germanium diffusion along the CSL heterointerface of Rh(111) and O-terminated low-quartz SiO2(0001), matched at 13:4 surface cells, rotated by 13.9°, SiO2 strained by -1.5% and -1.5% by r2SCAN (remark: this method missed its lab check; an idealized interface; metastable, as the host can rebuild around the defect) → activation energy for migration of the Ge interstitial or interstitialcy along [-101] 1.33 eV, activation energy for migration of the Ge interstitial or interstitialcy along [1-21] 1.33 eV